compound  symmetry  system  method  remark  result
Hf$_2$Ru$_4$SnGe  R-3m  -  DFT-HSE06  -  theoretical smallest direct gap 0.42 eV; theoretical band gap including spin-orbit coupling 0.38 eV
MgGaAlSiN$_4$  Pc  -  the Bethe-Salpeter equation (on r²SCAN's bands)  -  lowest singlet exciton binding energy from the Bethe–Salpeter equation 0.202 eV; first bright exciton energy above S$_1$ 0.000 meV; energy of the first non-dark singlet exciton relative to the lowest singlet 0.000 meV; first bright exciton's total oscillator strength 0.55 per nm³; lowest bright exciton oscillator strength for optimally polarised light 1.7 per nm³
CsBaBiUO$_7$ (0 1 1) surface  Imma  -  DFT-r2SCAN  may be polar  E$_{surf}$ 0.7 J m-2
MgAl$_2$As$_2$Te$_2$Se$_2$  P-3m1  -  a learned potential, on a structure that the potential relaxed and DFT didn't  -  volume of the MLFF-optimized structure without DFT optimization 25.79 Å^3/atom; E$_f$ (MLIP energy and geometry, not DFT-relaxed) -0.701 eV/atom; MLIP energy above competing phases (MLIP-relaxed structure, no DFT relaxation) 56 meV atom⁻¹
CF$_4$ phase II  -  -  rev-vdW-DF2  -  density ρ 2.15 g/cm3; energy above the convex hull of competing phases -1079 meV atom⁻¹
TlAu$_3$S$_2$ (0 1 1) surface  Ima2  -  DFT-r2SCAN  -  E$_{surf}$ 0.5 J m-2
Ca2InGa2GeSi2O12F  P21/m  -  DFT-r2SCAN  -  compression modulus 115 GPa
Ti$_4$Be$_5$Si$_3$  Pm  spin-orbit: if heavy  DFT-r2SCAN  -  r2SCAN electron-phonon resistivity at room temperature in the lowest-resistivity direction, including any SOC correction 17.55 μΩ·cm; r2SCAN electrical resistivity anisotropy ratio (max/min, including any SOC correction) 3.74; r2SCAN Ziman electron-phonon resistivity at 77 K, SOC-corrected where applicable 2.35 μΩ·cm; temperature coefficient of resistivity (TCR) due to electron-phonon scattering at room temperature 0.443 % per K; electron transport relaxation time τ$_{tr}$ at room temperature (Drude model, r2SCAN, incl. any SOC correction) 14.1 fs; Drude plasma frequency from r2SCAN, SOC-corrected where applicable 3.24 eV
half-Heusler TiCoAs  F-43m  -  DFT-r2SCAN  -  compression modulus 177 GPa
Hf2ZrMoO  P4/mmm  -  DFT-PBEsol  -  net magnetization 0.0 μ_B/atom
Nb12Ge3Sb  Fm-3  (211) surface  DFT-r2SCAN  -  work function 3.8 eV
WCoPt  Imm2  -  DFT-r2SCAN  -  volume per atom 14 Å^3/atom